compound & space group & system & theory & remark & result \\
\hline
cubic Y2O3 & - & germanium-zirconium pair (Ge_Y–Zr_Y), charge-state-specific ground-state geometry & hybrid DFT (HSE06) & not checked against measurements & V_rel (q = 0) -3.0 Å³; (dE_f/dε_∥)_min over orientations, (001) biaxial strain, tension positive, q = 0 -29 meV/%; biaxial strain coefficient of the defect formation energy ((001) plane, tensile positive), highest value over all orientations, charge state 0 72 meV/%; dE_f/dε for uniaxial stress ∥ [110] (ε > 0 in tension, q = 0, min. over orientations) -20 meV/%; highest slope of formation energy vs. tensile strain among defect orientations, uniaxial stress along [110], charge 0 62 meV/% \\
4H-SiC & - & phosphorus-titanium pair (P_Si–Ti_Si), charge-state-specific ground-state geometry & DFT (r2SCAN) & not checked against measurements & relaxation volume ΔV_rel of the +1 charge state, Fermi energy at the valence band edge 2.7 Å³; relaxation volume in charge state +1 with the Fermi level at the conduction band minimum 3.1 Å³; rate of change of the formation energy with equibiaxial tensile strain in (001), charge +1, Fermi level at the top of the valence band -150 meV/%; dE_f/dε for uniaxial stress ∥ [100] (ε > 0 in tension, q = +1, E_F = E_VBM, min. over orientations) -79 meV/%; strain coefficient of the formation energy (tension positive) for uniaxial loading along [100] with free lateral relaxation, most positive over orientations, charge +1, Fermi level at E_V -47 meV/% \\
zincblende InP & F-43m & tin-hydrogen pair (Sn_In–H_i), charge-state-specific ground-state geometry & DD-r2SCAN & - & V_rel (q = 0) 9.1 Å³; slope of the defect formation energy versus biaxial strain in the (001) plane (tensile positive) for charge state 0 -37 meV/%; dE_f/dε for uniaxial stress ∥ [110] (ε > 0 in tension, q = 0, min. over orientations) -39 meV/%; highest slope of formation energy vs. tensile strain among defect orientations, uniaxial stress along [110], charge 0 3 meV/% \\
HfSiO4 & I41/amd & N on O's site next to interstitial H, in its lowest form at each charge & DFT (r2SCAN) & not checked against measurements & V_rel (q = 0) 3.1 Å³; slope of the defect formation energy versus biaxial strain in the (001) plane (tensile positive) for charge state 0 -65 meV/%; dE_f/dε for uniaxial stress ∥ [100] (ε > 0 in tension, q = 0, min. over orientations) -51 meV/%; highest slope of formation energy vs. tensile strain among defect orientations, uniaxial stress along [100], charge 0 -11 meV/% \\
alpha-quartz SiO2 & - & boron-potassium pair (B_Si–K_i), charge-state-specific ground-state geometry & hybrid DFT (HSE06) & not checked against measurements & relaxation volume ΔV_rel of the +1 charge state, Fermi energy at the valence band edge 35.5 Å³; relaxation volume in charge state +1 with the Fermi level at the conduction band minimum 52.3 Å³ \\